We ran r²SCAN on NdAl3(BO3)4 (space group C2/c) (at 600 K) and found that its median free path (heat carriers) is 7.4 nm, its median speed (heat carriers) is 3.0 km/s and its median lifetime (heat carriers) is 2.6 ps. When SnS2 (space group Fd-3m) (at 600 K) is calculated with r²SCAN, the median free path (heat carriers) is 49 nm, the median speed (heat carriers) is 2.2 km/s and the median lifetime (heat carriers) is 15 ps. When InRuO₄ (space group P2/c, no. 13) (at 600 kelvin) is calculated with r²SCAN, the median free path (heat carriers) is 26 nm, the median speed (heat carriers) is 3.1 km/s and the median lifetime (heat carriers) is 7.7 ps. We ran r²SCAN on Ho3ScO6 (space group R-3) (at 300 K) and found that its median free path (heat carriers) is 140 nm, its median speed (heat carriers) is 2.9 km/s and its median lifetime (heat carriers) is 40 ps. When WMoTe2Se2 (space group P3m1) (at 300 K) is calculated with r2SCAN+rVV10, the median free path (heat carriers) is 120 nm, the median speed (heat carriers) is 2.3 km/s and the median lifetime (heat carriers) is 42 ps. When Mg₃Al₂Se₆ (space group R3, no. 146) (at 300 kelvin) is calculated with r2SCAN+rVV10, the median free path (heat carriers) is 74 nm, the median speed (heat carriers) is 2.0 km/s and the median lifetime (heat carriers) is 35 ps. When SrZr(PO₄)₂ (space group P-1, no. 2) (at 600 kelvin) is calculated with r²SCAN, the median free path (heat carriers) is 3.9 nm, the median speed (heat carriers) is 3.0 km/s and the median lifetime (heat carriers) is 1.5 ps. When Sr₂GeO₄ (space group Fddd, no. 70) (at 300 kelvin) is calculated with r²SCAN, the median free path (heat carriers) is 36 nm, the median speed (heat carriers) is 2.7 km/s and the median lifetime (heat carriers) is 11 ps. We ran r2SCAN+rVV10 on Ba₄HfAs₄ (space group P4₂/nmc, no. 137) (at 300 kelvin) and found that its median free path (heat carriers) is 34 nm, its median speed (heat carriers) is 1.6 km/s and its median lifetime (heat carriers) is 17 ps. We ran r²SCAN on Hf2N2S (space group P-3m1) (at 300 K) and found that its median free path (heat carriers) is 28 nm, its median speed (heat carriers) is 2.7 km/s and its median lifetime (heat carriers) is 12 ps. When BiFePtO₆ (space group P-31c, no. 163) (at 600 kelvin) is calculated with r2SCAN+U, the median free path (heat carriers) is 26 nm, the median speed (heat carriers) is 2.7 km/s and the median lifetime (heat carriers) is 9.2 ps. We ran r2SCAN+U on Sr₆FeIr₂O₁₂ (space group C2/m, no. 12) (at 300 kelvin) and found that its median free path (heat carriers) is 28 nm, its median speed (heat carriers) is 3.0 km/s and its median lifetime (heat carriers) is 7.1 ps. When ErSCl (space group Pmmn) (at 300 K) is calculated with r2SCAN+rVV10, the median free path (heat carriers) is 37 nm, the median speed (heat carriers) is 2.1 km/s and the median lifetime (heat carriers) is 17 ps. When infinite-layer SrFeO2 (space group P4/mmm) (at 300 K) is calculated with r2SCAN+U, the median free path (heat carriers) is 9.7 nm, the median speed (heat carriers) is 3.3 km/s and the median lifetime (heat carriers) is 3.6 ps. We ran r²SCAN on HoBi₂O₄Cl (space group P4/mmm, no. 123) (at 600 kelvin) and found that its median free path (heat carriers) is 12 nm, its median speed (heat carriers) is 2.2 km/s and its median lifetime (heat carriers) is 5.6 ps. We ran r²SCAN on Cr3Si-type Mo₃Al (at 600 kelvin) and found that its median free path (heat carriers) is 72 nm, its median speed (heat carriers) is 3.5 km/s and its median lifetime (heat carriers) is 22 ps.